PBE+D3 predicts that an Al2Zn(10-10) slab [P-3m1, no. 164] (14.5 Å thick film) (remark: doubtful: it includes the strain energy of another functional's geometry) has a surface energy per unit area of 1.18 J/m2.
PET-OMat-S (machine-learned potential) gives a NiPdSi(110) slab [F-43m, no. 216] (9.8 Å thick film) a surface energy per unit area of 1.31 J/m2.
PBEsol gives a BaBiPd2Sb(010) slab [Pmm2, no. 25] (7.3 Å thick film) (remark: doubtful: it includes the strain energy of another functional's geometry) a surface energy per unit area of 0.86 J/m2.
PBE gives a CNTi4(100) slab [C2/m, no. 12] (13.4 Å thick film) a surface energy per unit area of 1.96 J/m2.
r2SCAN gives an O4TaW(100) slab [P-421m, no. 113] (9.9 Å thick film) (remark: doubtful: it includes the strain energy of another functional's geometry) a surface energy per unit area of 1.32 J/m2.
PBE gives a Co4Ir(100) slab [C2/m, no. 12] (7.3 Å thick film) a surface energy per unit area of 2.21 J/m2.
PBEsol gives an Ag2IInN2(100) slab [I-4m2, no. 119] (6.4 Å thick film) a surface energy per unit area of 0.65 J/m2.
PET-OMat-S (machine-learned potential) predicts that a rutile-type IrO2(100) slab (9.1 Å thick film) has a surface energy per unit area of 1.80 J/m2.
PET-OMat-S (machine-learned potential) predicts that the (110) surface of NbNiSi [F-43m] (7.9 Å film) has a surface energy per unit area of 1.81 J/m2.
PBE predicts that the (010) surface of Hg3Zn2SeTe4 [Cm] (6.7 Å film) has a surface energy per unit area of 0.16 J/m2.
SevenNet-l3i5 (machine-learned potential) gives the (010) surface of HfTiSi2 [Pmc21] (10.2 Å film) a surface energy per unit area of 2.12 J/m2.
PBE gives a BiCuOTe(100) slab [P4/nmm, no. 129] (4.1 Å thick film) a surface energy per unit area of 0.24 J/m2.
LDA predicts that a CNbV(11-20) slab [P3m1, no. 156] (7.6 Å thick film) has a surface energy per unit area of 3.63 J/m2.
PBE gives a Si2Zr(110) slab [Cmcm, no. 63] (3.6 Å thick film) (remark: doubtful: it includes the strain energy of another functional's geometry) a surface energy per unit area of 1.89 J/m2.
PBE gives an AsIn3PSb(100) slab [Imm2, no. 44] (4.4 Å thick film) (remark: doubtful: it includes the strain energy of another functional's geometry) a surface energy per unit area of 0.35 J/m2.
BLYP predicts that an ordered CdSe0.5Te0.5(11-20) slab [P3m1, no. 156] (8.9 Å thick film) (remark: doubtful: it includes the strain energy of another functional's geometry) has a surface energy per unit area of 0.08 J/m2.
PBE gives an ordered Sn0.5Ge0.5(100) slab [Fmmm, no. 69] (11.0 Å thick film) a surface energy per unit area of 0.39 J/m2.
PET-OMAD-S (machine-learned potential) gives the (111) surface of PtIn2 [Fm-3m] (11.0 Å film) a surface energy per unit area of 0.83 J/m2.
PBEsol gives the (11-20) surface of TiSi3C4 [P3m1] (7.8 Å film) a surface energy per unit area of 2.46 J/m2.
PBEsol gives an ordered Ga0.75Al0.25N(11-20) slab [P3m1, no. 156] (6.4 Å thick film) (remark: doubtful: it includes the strain energy of another functional's geometry) a surface energy per unit area of 2.02 J/m2.
rSCAN predicts that an anatase-type O2Zr(110) slab (7.1 Å thick film) (remark: doubtful: it includes the strain energy of another functional's geometry) has a surface energy per unit area of 1.82 J/m2. Experimentally, O2Zr (monoclinic, P21/c) has a mean surface energy of 1.9 J/m² (surface enthalpy, derived from calorimetric data).
PBE predicts that the (11-20) surface of hcp Cu [P63/mmc] (7.7 Å film) has a surface energy per unit area of 1.53 J/m2. Experimentally, Cu (Fm-3m) has a mean surface energy of 1.6 J/m² (just below melting point, approximate).
PBE predicts that the (11-20) surface of Zn2SeTe [R3m] (6.3 Å film) has a surface energy per unit area of 0.26 J/m2.
LDA predicts that an ordered Si1.5Ge0.5C(100) slab [C2, no. 5] (5.1 Å thick film) (remark: doubtful: it includes the strain energy of another functional's geometry) has a surface energy per unit area of 1.43 J/m2.
PBEsol gives a PW(110) slab [I41md, no. 109] (4.5 Å thick film) a surface energy per unit area of 2.07 J/m2.
MACE-MPA-0 (machine-learned potential) gives a CrN3TiZr(010) slab [Imm2, no. 44] (6.6 Å thick film) a surface energy per unit area of 1.32 J/m2.
SCAN gives an ordered Ag2Se0.5Te0.5(010) slab [Pc, no. 7] (4.3 Å thick film) (remark: doubtful: it includes the strain energy of another functional's geometry) a surface energy per unit area of 0.33 J/m2.
PET-OMAD-S (machine-learned potential) predicts that the (11-20) surface of In2Al3P2As3 [R3m] (6.1 Å film) has a surface energy per unit area of 0.74 J/m2.
r2SCAN predicts that a wurtzite AlP(11-20) slab [P63mc, no. 186] (7.8 Å thick film) (remark: doubtful: it includes the strain energy of another functional's geometry) has a surface energy per unit area of 0.93 J/m2.
MACE-MPA-0 (machine-learned potential) predicts that a KNdO2(11-20) slab [R-3m, no. 166] (7.2 Å thick film) has a surface energy per unit area of 0.85 J/m2.
vdW-DF2 gives a GeN2Zn(11-20) slab [R3m, no. 160] (9.7 Å thick film) (remark: doubtful: it includes the strain energy of another functional's geometry) a surface energy per unit area of 1.15 J/m2.
PBE predicts that an ordered Ga0.2Al0.8As(100) slab [I-4, no. 82] (9.0 Å thick film) (remark: doubtful: it includes the strain energy of another functional's geometry) has a surface energy per unit area of 1.16 J/m2.